DFT results

At the SevenNet-0+D3(BJ) (machine-learned potential) level, LiCuTa2O6 (space group R-3) (2 + 2 superlattice) shows a bulk modulus of 181 GPa.